compound, case, functional, remark, "ΔE_seg for the lowest-energy segregation site, bulk CuAl₂ substitutional reference (negative = attractive) [eV]"
Ni replacing Al at the (101)[010] STGB in θ-CuAl₂, solute concentration at the boundary of 1 atom/0.92 nm², RPBE, not checked against measurements; a lower structure of the clean boundary exists, -0.83